Computed values

Task: estimate the r2SCAN result for the osmium iridium boride Os₁₂Ir₅B₁₇ (space group P-6m2).
Answer: total magnetic moment per atom 0.00 μB per atom

Task: estimate the r2SCAN result for Ca₃AsP (space group Pnma).
Answer: total magnetic moment per atom 0.00 μB per atom

Task: estimate the HSE06 result for BeAl₂SiN₄ (space group Pc).
Answer: total magnetic moment per atom 0.00 μB per atom

Task: estimate the r2SCAN+rVV10 result for the yttrium tantalum sulfide Y₂TaS₅ (space group P2₁/m).
Answer: total magnetic moment per atom 0.00 μB per atom

Q: What does r2SCAN give for Ga2WN4 (space group Pmn21)?
A: The total magnetic moment per atom is 0.00 μB per atom.

Q: What does r2SCAN give for the lutetium manganese cobalt silicide LuMnCoSi₂ (space group P4/nmm) (remark: the magnetic order is undecided)?
A: The total magnetic moment per atom is 0.42 μB per atom.

Q: What does r2SCAN+U give for the magnesium manganese scandium oxide MgMnScO₄ (space group P4/nmm) (remark: the magnetic order is undecided)?
A: The total magnetic moment per atom is 0.56 μB per atom.

Task: estimate the HSE06+D3 result for Cu2NiWS5 (space group P21/m).
Answer: total magnetic moment per atom 0.00 μB per atom

Q: What does r2SCAN+rVV10 give for GaSn2O3(BO3) (space group P-1)?
A: The total magnetic moment per atom is 0.00 μB per atom.

Task: estimate the r2SCANh result for the strontium ruthenium hydride Sr₂RuH₆ (space group Fm-3m).
Answer: total magnetic moment per atom 0.00 μB per atom

Q: What does r2SCANh give for cubic perovskite calcium titanium trioxide?
A: The total magnetic moment per atom is 0.00 μB per atom.

Q: What does r2SCAN give for Ti2CuSn (space group Pmmn)?
A: The total magnetic moment per atom is 0.00 μB per atom.

Task: estimate the r2SCAN result for the iron nitride Fe₅N (space group C222₁).
Answer: total magnetic moment per atom 2.21 μB per atom

Q: What does r2SCAN+rVV10 give for the zirconium platinum antimonide Zr₂PtSb₄ (space group C2/m)?
A: The total magnetic moment per atom is 0.00 μB per atom.

Q: What does r2SCAN+U give for the lithium iron oxide Li₃Fe₂O₅ (space group P-1)?
A: The total magnetic moment per atom is 0.00 μB per atom.

Q: What does r2SCAN give for Ti₃Co₂GeC₃ (space group P4/mmm)?
A: The total magnetic moment per atom is 0.00 μB per atom.